Computed values

[r²SCAN+rVV10 on r²SCAN geometries] La_i in amorphous MgSiO3, defect charge +1, E_F at mid-gap, mean over cells (lowest-energy site in each) (remark: not checked against measurements; a learned potential made the glass): solution energy (against bulk La) = -2.48 eV, solution energy (against a free La atom) = -6.69 eV
[BEEF-vdW on rev-vdW-DF2 geometries] pristine Cu(110), ordered monolayer of the carboxylic acid C9H18O2 (R-COOH → RCOO* + ½ H2, R = octyl), 4.46 molecules per square nanometre, with 2 in the computational cell (remark: not checked against measurements): work function of the uncoated surface = 4.65 eV
[r²SCAN+rVV10] polar Pca2₁ HfO2 with cation-site fractions of 3.12% Ca and 6.25% Ta, fully relaxed at zero stress, one Hf29Ta2CaO64 special quasirandom structure, uniform switching path that exchanges the polar and spacer layers: mean travel of the anions relative to the cations = 0.574 Å, effective charge of an anion over its travel = -1.95 e
[PBEsol on r²SCAN+rVV10 geometries] short-circuited Ti(0001)/Hf0.5Zr0.5O2(001)/Ti(0001) capacitor with a polar Pca2_1 film, 8 cation planes thick, ordered alloy, hcp Ti strained to fit the film, abrupt single-domain model, polarization counted from cubic fluorite, polarized from bottom to top, with one O moved from the film's outermost layer into the electrode at the top interface, one per 79 Å², neutral cell (remark: the same calculation in r2SCAN+rVV10 missed its lab check; the film became distorted at an interface): energy to move that O into the electrode = -0.76 eV
[r²SCAN+rVV10] ferroelectric o-phase (Pca21) HfO2 (001) layer between two grounded Ti-terminated TiN (111) contacts, 8 cation planes thick, rock-salt TiN strained to fit the film, abrupt single-domain model, polarization counted from cubic fluorite, with 1 O removed for each outermost cation at its top interface (remark: not checked against measurements): voltage on the top electrode that makes both polarities equally stable (to first order) = 0.11 V
[LAK on r²SCAN geometries] amorphous In-Ga oxide (In:Ga = 1:5), In atom (bonded to 6 O; 3.97 Å from the defect) at interstitial H (charge -1; as H on metal; nearest metals Ga at 1.5 Å, Ga at 2.2 Å, Ga at 2.6 Å, Ga at 3.2 Å and Ga at 3.3 Å) (remark: such values missed their lab check, which had only other elements; a learned potential made the glass; usually not the lowest form at this charge): quadrupole coupling C_Q of ¹¹⁵In = 210 MHz
[harmonic transition-state theory on rev-vdW-DF2] dissociation of adsorbed Rh(hfac)(CO)2 into adsorbed Rh(CF3C(O)CC(CF3)O)(CO)2 and adsorbed H on Rh(111) carrying 7.6 preadsorbed O atoms per nm², 1.57 nm² cell, hfac: hexafluoroacetylacetonate (remark: this method missed its lab check on clean surfaces' barriers; the layer has a lower arrangement that the search missed; the barrier may be too high, as the path starts above the reactants' lowest state; the surface itself rearranges; the layer rearranges into a higher form than its reference, and a lower one may exist; the search may have missed a lower arrangement of the layer; may be too fast, as any rise to the separated fragments isn't counted): log10 of the reaction probability per collision from the gas (300 °C, if the layer doesn't block it) = -11.2
[r2SCAN] ZrSiO4 in I41/amd, Ta on Si's site: distance from the Ta atom to its nearest neighbour, O (charge +1) = 1.82 Å, displacement of the Ta atom from the lattice site (charge +1) = 0.00 Å, distance from the Ta atom to its nearest neighbour, O (charge 0) = 1.87 Å, displacement of the Ta atom from the lattice site (charge 0) = 0.00 Å, distance from the Ta atom to its nearest neighbour, O (charge -2) = 1.90 Å, displacement of the Ta atom from the lattice site (charge -2) = 0.43 Å
[r²SCAN+rVV10] amorphous GeSe, reaction Ge-Ge + CH3OH → Ge-OCH3 + H-Ge of one molecule with one Ge-Ge bond, at one 2.55 Å bond picked for a low transition state, with the attacked Ge bonded to 1 Se and 3 Ge, and the leaving Ge to 3 Se and 1 Ge at angles of 110°, 110° and 127° to the bond, with the molecule beside it, before it reacts (remark: a learned potential made the glass; other bonds change too): Bader charge of the attacked Ge = 0.28 e, Bader charge of the leaving Ge = 0.87 e, Bader charge of the molecule's O = -1.22 e, Bader charge of the transferred H = 0.60 e
[harmonic transition-state theory on rev-vdW-DF2] elementary step POF3* + * → PF2O* + F* on Pt(111) (remark: this method missed its lab check on barriers; the saddle is mainly another motion than the bond's breaking): log10 of the forward rate constant in s⁻¹ (200 °C) = 4.0, log10 of the forward rate constant in s⁻¹ (300 °C) = 5.2, log10 of the forward rate constant in s⁻¹ (400 °C) = 6.1, log10 of the backward rate constant in s⁻¹ (300 °C, per site at unit coverages) = 7.4, log10 of the reaction probability per collision from the gas (300 °C) = -7.9
[ωB97M-V/SMD//B3LYP-D4] aqueous cleavage of the Sn-O bond of Sn(OH)3-OSn(OH)2CH3 (a cluster model of a tin-oxo resist) by F⁻, 3 additional explicit H₂O, etchant at 1 mol L⁻¹, path starting with binding of the new group at the metal center (remark: this method missed its lab check; the metal has fewer neighbors than in many solids, so may react far more easily than its film; the metal may hold too few waters; ωB97M-V's barriers on metals are below measured ones; forms with a further bridge, which can be much lower, were left out): gas-phase electronic part of the Gibbs energy barrier at 25 °C = 22.1 kJ/mol, continuum solvation part of the Gibbs energy barrier at 25 °C = 25.5 kJ/mol, zero-point part of the Gibbs energy barrier at 25 °C = -7.5 kJ/mol, thermal enthalpy part of the Gibbs energy barrier at 25 °C = -0.6 kJ/mol, entropic (-TΔS) part of the Gibbs energy barrier at 25 °C = 1.1 kJ/mol
[RPBE//r²SCAN+rVV10] FeF3(01-12) at its fivefold site, reaction Fe(CH3)2* + F* → Fe vacancy + FeF(CH3)2(g) at a top Fe atom (originally bonded to 5 F), 1.33 nm² cell (remark: not checked against measurements; a state may be metastable; its electronic state is in doubt): desorption energy of the etch product = 1.30 eV
[RPBE//rev-vdW-DF2] CHOH on Ru(0001) at an initial Cp coverage of 1.3 nm⁻², simulation cell of 1.59 nm² in the surface plane (remark: the same calculation in rev-vdW-DF2 missed its lab check on clean surfaces; an adsorbed state may be short-lived): formation energy (against CH4(g), H2O(g) and H2(g)) = 2.07 eV
[PBEsol ΔSCF on r²SCAN geometries] bixbyite In2O3 in Ia-3, Zn(In)-Ge(In) pair, charge 0, on the In site with 6 O at 2.18 Å and the In site with 6 O at 2.13 to 2.23 Å, atom: Zn with 6 O at 2.03 to 2.55 Å, part of the defect (remark: such values missed their lab check, which had only other elements): core-level Zn 2p binding-energy shift (relative to Zn on In's site at charge -1) = 0.52 eV
[r2SCAN] wurtzite ZnO, V(Zn)-Be(Zn) pair, in the lowest-energy configuration along its migration path (remark: a rival form or path lies close; not checked against measurements): lowest principal value of the elastic dipole (positive if it expands the crystal) (charge -2, Fermi level at the valence band top) = -12.6 eV, middle principal value of the elastic dipole (positive if it expands the crystal) (charge -2, Fermi level at the valence band top) = -12.3 eV, highest principal value of the elastic dipole (positive if it expands the crystal) (charge -2, Fermi level at the valence band top) = -9.5 eV
[HSE06] oxygen interstitial near the heterointerface of an amorphous HfO2 film on amorphous InGaZn4O7, z = 0.5 Å into a-InGaZn4O7 (z = 0 at interface 1), nearest bonded atoms 2 O at q = +2, 2 Hf and 1 Zn at q = -2 (remark: one site in one model; a metastable level; the defect moves or rebonds away from this site; this method missed its lab check): transition level above valence band of amorphous InGaZn4O7 (0/-1) = 2.19 eV, transition level below conduction band of amorphous InGaZn4O7 (0/-1) = 0.28 eV, transition level above valence band of amorphous HfO2 (0/-1) = 1.93 eV, transition level below conduction band of amorphous HfO2 (0/-1) = 3.62 eV
[rev-vdW-DF2] atomic F adsorbed on Al/Cu-terminated η2-CuAl(001) (axes b < c < a) (remark: this method missed its lab check): adsorption energy (negative if bound) = -5.81 eV, formation energy (against HF(g) and H2(g)) = -1.92 eV
[r²SCAN+rVV10] bare W(110), band of the C-H stretch of CH bonded to two C and Ru (5 modes per cell) at the reacting site after the step RuCp2 → Ru(C5H5)* + C5H5*, 1.1 nm² cell (remark: not checked against measurements; the product may have lower forms): infrared intensity (per cell, field normal to the surface) = 2.3 km/mol
[r2SCAN] amorphous multicomponent oxide with In, Ga and Zn cations in a mole ratio of 1:4:1, O atom (bonded to 2 Ga and 1 Zn; 4.00 Å from the defect) at an O vacancy (charge 0; the missing O was bonded to 1 In, 1 Ga and 1 Zn; nearest metals Ga at 1.5 Å, In at 1.6 Å, Zn at 2.2 Å, Ga at 3.3 Å and Ga at 3.6 Å) (remark: not checked against measurements; a learned potential made the glass; with the core hole its sign may differ): initial-state O 1s binding-energy shift (relative to its element's mean in the defect-free film) = 0.08 eV, initial-state O 1s binding-energy shift (relative to the same atom without the defect) = -0.10 eV
[PBEsol + non-self-consistent spin-orbit coupling on rescaled r²SCAN geometries] PtAl2 in Fm-3m, free-standing (110) nanofilm (thickness 0.42 nm), conduction along [1-10] at 300 K, 2 atomic planes thick (remark: not checked against measurements): ballistic conductance per width = 4.47 G₀/nm, ballistic conductance per cross-sectional area = 0.832 ×10¹⁵ S/m², ratio to the bulk's ballistic conductance per area = 0.971, ratio to the bulk's conductivity (at the same constant relaxation time) = 0.711
[r2SCAN] surface obtained by adding 21.8 F atoms per nm² to bare Al(111), recoil ejection of F from the surface, primary knock-on atom F in the topmost position, 2 F–Al bonds to the slab, directed along the normal toward vacuum, 0.83 nm² cell, 0 K: mean length of its F-Al bonds to the surface (before the kick) = 1.81 Å, Bader charge of the kicked F (before the kick) = -0.86 e, mean Bader charge of the Al bonded to it (before the kick) = 2.55 e
[DD-PBE0 on HSE06 geometries] alpha-Al2O3, N(O)-F(O) pair, charge +1, spin 1/2, about C1 symmetry, nucleus: Al with 4 O at 1.78 to 1.94 Å and 1 N at 1.88 Å, 1.88 Å from the atom with the most spin: quadrupole coupling eQVzz/h of ²⁷Al = 7.89 MHz, net spin on the atom (in its Voronoi cell) = 0.000 electrons
[PBEsol ΔSCF on r²SCAN+rVV10 geometries] surface-hydroxylated m-ZrO2(001) (7.5 OH_br/nm²), surface Zr atom (bonded to 7 O, and to N of the adsorbate; 1.4 Å below the adsorbate-free surface's top heavy atom) beside the adsorbed product of the step O-H* + Ta(NMe2)5 → O-Ta(NMe2)4* + HNMe2, coverage = 0.93/nm2 (remark: its lab check passed, but had no case like this; its calibration, in a metal, may not carry over; the product may have lower forms; less sure for a transition metal in a compound): core-level Zr 3d5/2 binding energy (from the vacuum level of the adsorbate-free surface, calibrated to one measured line) = 186.22 eV
[r2SCAN] amorphous multicomponent oxide with In, Ga and Zn cations in a mole ratio of 2:3:1, In atom (neighbours O at 2.10, 2.13, 2.16, 2.21, 2.23 and 2.36 Å; nearest metal Ga at 3.03 Å; 4.51 Å from the defect) at an O vacancy with one H 3.0 Å away (charge 0; as H on metal; the missing O was bonded to 2 Ga and 1 Zn; the metals nearest to the vacant site are Zn at 2.1 Å, In at 2.1 Å, In at 2.5 Å, Ga at 3.2 Å and Ga at 3.6 Å) (remark: a learned potential made the glass; this form is never the stable one in HSE06): net s spin on the atom (in its PAW sphere) = 0.003 electrons, net p spin on the atom (in its PAW sphere) = 0.001 electrons, net d spin on the atom (in its PAW sphere) = 0.000 electrons
[r2SCAN] VSi2 in P6222, point defect F(i), energetically preferred site, F with 1 Si and 2 V neighbors, HF as the F source, H2 released (remark: not checked against measurements): solution energy (without zero-point energy) = 4.22 eV, solution energy (with zero-point energy) = 4.18 eV
[RPBE on rescaled r²SCAN geometries] TiAl in P4/mmm, Ar trapped at a vacancy of Al (remark: not checked against measurements; run without spin, though r2SCAN would give the crystal moments): log10 of the vacancies per host atom needed to trap half of the Ar (100 °C) = -60.4, log10 of the vacancies per host atom needed to trap half of the Ar (400 °C) = -33.8, log10 of the vacancies per host atom needed to trap half of the Ar (800 °C) = -21.5
[ωB97M-V//ωB97X-D3(BJ)] gas-phase dissociation WO2(NEt2)2⁺ → WO2(NEt2)⁺ (rearranged) + NEt2 (remark: not checked against measurements): dissociation energy at 0 K = 3.93 eV
[r²SCAN+rVV10] Si0.5Ge0.5(100)-(2×1), with one H on each dimer atom, etch step (*Ge)(*Si)Ge(OH)2 + H2O(g) + H2O(g) → (*Si)Ge(OH)3 + *GeH + H2O(g) (H2O breaking the Ge-Ge back bond, with a second H2O as the proton's relay; once the site has reacted with 1 H2O), at the Ge that starts bonded to O at 1.79, O at 1.80, Si at 2.40 and Ge at 2.44 Å, whose 2.44 Å bond breaks, 1.22 nm² cell (remark: one random arrangement of the alloy): change in the cell's outward dipole (at the transition state, from the surface before the step) = 0.11 e Å, change in the cell's outward dipole (after the step, with any gaseous product gone, from the surface before the step) = 0.07 e Å
[HSE06] boron substituting for carbon with added hydrogen close to the interface of SiO2 with the (0001) and (000-1) faces of 4H-SiC, 6.4 Å from the SiO2/4H-SiC(0001) Si-face interface (interface 1), on the 4H-SiC side (remark: one site in one model; the passivant doesn't stay bonded at the defect): net spin moment (charge state -2) = 0.00 μB
[RPBE on r²SCAN geometries] Ru2Al3 in I4/mmm, Ag diffusion by exchange with a vacancy, Al sublattice, paired with V_Al, rich limits at the elemental references or the onset of spontaneous vacancy formation, other compounds not considered (remark: the same calculation in r2SCAN missed its lab check; an upper bound; diffusion in real samples may be far faster): activation energy of diffusion with equilibrium vacancies (Ru-rich) = 2.55 eV, activation energy of diffusion with equilibrium vacancies (Al-rich) = 3.68 eV
[PBEsol + non-self-consistent spin-orbit coupling on rescaled r²SCAN geometries] Nb in Im-3m, free-standing (111) nanofilm (thickness 1.82 nm), conduction along [10-1] at 300 K, 19 atomic planes thick (remark: not checked against measurements; functionals differ widely on its moments): ballistic conductance per width = 14.7 G₀/nm, ballistic conductance per cross-sectional area = 0.631 ×10¹⁵ S/m², ratio to the bulk's ballistic conductance per area = 0.330, ratio to the bulk's conductivity (at the same constant relaxation time) = 0.133
[ωB97X-D3(BJ)] pre-reaction complex of the gas-phase protolysis MoO(NH2)Cl3 + NH3 → MoO(NH2)2Cl2 + HCl, singlet state: entropy at 298 K and 1 bar relative to the separated reactants = -159.2 J/(mol K), total Hirshfeld charge on the first reactant's atoms = -0.23 e